DFT results

| Formula | Case | Method | Remark | F 1s core-electron binding energy (CEBE) from the adsorbate-free substrate's vacuum level on a scale anchored to one measured line [eV] |
|---|---|---|---|---|
| amorphous Al2O3 with 7.2 F per nm² | surface F atom (bonded to 2 Al; 2.4 Å below the adsorbate-free surface's top heavy atom) beside intact adsorbed BCl3, coverage 0.90 per nm² | r2SCAN ΔSCF on r2SCAN+rVV10 geometries | its lab check passed, but had no case like this; one small patch, and a learned potential made the glass; the surface is metastable, as it has a lower form; partly dissociated, with a bond stretched by over 18%; at best metastable, as a reacted form is lower; a bond of the surface opens | 693.08 |
| OH-terminated m-HfO2(-111) (terminal OH: 2.3 nm⁻², bridging OH: 2.3 nm⁻²) | F atom (in F5W; bonded to W; F-W 1.84 Å) of the adsorbed product of the step O-H* + WF6 → O-WF5* + HF, coverage 0.76 per nm² | PBEsol ΔSCF on r2SCAN+rVV10 geometries | its lab check passed, but had no case like this; the product may have lower forms | 690.23 |